Computed values

Crystal; System; Functional; Mean displacement of the anion sublattice relative to the cation sublattice [Å]; Effective anion charge averaged over the switching path [e]
Hf0.5Zr0.5O2 (Pca2₁); (111) film, +3% biaxial strain, Hf16Zr16O64 SQS cell, homogeneous polarization switching via Pbcm with O crossing the cation planes; r²SCAN+rVV10; 0.788; -2.04